| crystal | space group | functional | net magnetic moment [μB/atom] |
|---|---|---|---|
| CoCu2 | #225 | r2SCAN meta-GGA | 0.69 |